crystal; space group; system; method; remark; formation energy [eV/atom]
cobalt monogermanide; P63/mmc; wurtzite input cell; LDA; doubtful: it includes the strain energy of another functional's geometry; 0.20